DFT results

- La<sub>6</sub>Sb<sub>3</sub>SeS<sub>2</sub> (space group C2/m): DFT-PBEsol average DOS within approximately ±0.4 eV of the Fermi level 0.456 states/eV per atom, polycrystalline shear modulus in the Voigt-Reuss-Hill approximation 35.95 GPa, Young's modulus (Voigt–Reuss–Hill average) 91.55 GPa, max. Γ phonon freq. (computed cell) 196.0 cm-1, La<sub>2</sub>SbSe–La<sub>2</sub>SbS mixing energy (P4/mmm endmembers as reference) -1.021 meV atom⁻¹, ν (Hill average) 0.273
- Ir<sub>2</sub>CuPtAl<sub>4</sub> (space group C222): DFT-r2SCAN average DOS within approximately ±0.4 eV of the Fermi level 0.302 states/eV per atom, max. Γ phonon freq. (computed cell) 481.4 cm-1, IrCuAl<sub>2</sub>–IrPtAl<sub>2</sub> mixing energy (Cmme endmembers as reference) -29.24 meV atom⁻¹